amorphous SiO2 with 4.1×10¹⁴ OH/cm², reaction O-SiPh(OMe)2* + H2O → O-SiPh(OH)(OMe)* + MeOH (co-reactant's ligand exchange; following O-H* + SiPh(OMe)3 → O-SiPh(OMe)2* + MeOH; the grafted Si is bonded to one O of the surface), 1.45 nm² cell by r2SCAN+rVV10 (remark: one patch of a glass that a learned potential made) → transition-state Bader charge of the reacting Si atom 3.25 e